Computed values

| compound | symmetry | system | method | remark | result | experiment |
|---|---|---|---|---|---|---|
| SnSiGe2 | I212121 | - | PET-MAD-S 1.6 (machine-learned potential) | - | ΔH$_{f}$ 0.06 eV per atom | - |
| WS2 | - | neutral S-on-W antisite in a sheet, 36-atom cell | DFT-PBE | - | thickness t measured between outermost atomic centres 3.168 Å; mean outward NN displacement Δr around the defect 0.065 Å; largest displacement of a host atom 0.108 Å | - |
| TiTaAlC (10$\bar{1}$0) | P$\bar{3}$m1, No. 164 | film 10.7 angstroms in thickness | DFT-PBE | - | DOS near E$_{F}$ (about ±0.2 eV) 0.601 states/eV per atom | - |
| C15 ZrNi$_{2}$ | - | neutral vacant zirconium site (Vac$_\text{Zr}$), 24-atom host supercell | DFT-PBEsol | - | DOS near E$_{F}$ (about ±0.4 eV) 0.917 states/eV per atom | - |
| TiTaSi$_{2}$ | P$\bar{6}$m2, No. 187 | - | DFT-PBE | - | DOS near E$_{F}$ (about ±0.4 eV) 0.511 states/eV per atom | - |
| rubidium hexafluoroarsenate(V) (RbAsF$_{6}$) | R$\bar{3}$, No. 148 | (11$\bar{2}$0) surface, film 7.8 angstroms in thickness | RPBE | - | ionization potential 9.31 eV | - |
| SiC | P63/mmc | (10-10) surface, 12.4 Å film | DFT-PBE | - | WF 5.92 eV | SiC (phase not stated): work function = 3.5 eV (thermionic emission) |
| As$_{4}$P$_{3}$I$_{3}$ | - | sheet | HSE06@PBE | doubtful | EA 5.02 eV | - |
| Si$_{4}$C$_{3}$Ge | P$\bar{4}$3m, No. 215 | gallium dopant on a silicon site (Ga$_\text{Si}$), 1-in-32 replacement | DFT-PBE | - | DOS near E$_{F}$ (about ±0.4 eV) 0.158 states/eV per atom | - |
| CaF2-type cobalt disilicide (111) | - | film 18.4 angstroms in thickness | DFT-PBE | - | WF 5.09 eV | CoSi2 (Fm-3m): work function = 4.4 eV (approximate mid-value of reported values) |
| vanadium(IV) oxide(R) | - | (100) surface, film 6.8 angstroms in thickness | DFT-PBEsol | - | specific surface energy 0.78 J m-2 | - |
| Ti$_{2}$PtPdSi$_{2}$ (100) | Pmn2$_{1}$, No. 31 | film 5.7 angstroms in thickness | DFT-PBE | - | WF 4.47 eV | - |
| ZrO2 | P42/nmc | (100) surface, 9.0 Å film | DFT (LDA) | doubtful: it includes the strain energy of another functional's geometry | specific surface energy 1.76 J m-2 | ZrO2 (tetragonal, P42/nmc): mean surface energy = 0.9 J/m² (powder, nanostructure, surface enthalpy, nanocrystalline, area from XRD crystallite size, oxide melt solution calorimetry) |
| TaMoS$_{4}$ | Pm, No. 6 | - | PBE+D3(BJ) | - | atomic volume 17.8 Å³/atom | - |
| TaWGe$_{2}$Si$_{2}$ (010) | Amm2, No. 38 | film 9.3 angstroms in thickness | DFT-PBEsol | - | DOS near E$_{F}$ (about ±0.2 eV) 0.594 states/eV per atom | - |
| rock salt lithium bromide | Fm$\bar{3}$m, No. 225 | manganese dopant on a lithium site (Mn$_\text{Li}$), 12.5% Mn substitution | rSCAN | doubtful: the moment doesn't fit the electron count, so bands are partly filled on this k-mesh | total magnetic moment per cell 4.469 μ_B; largest single-site spin moment (m$_{max}$) 3.926 μ_B | - |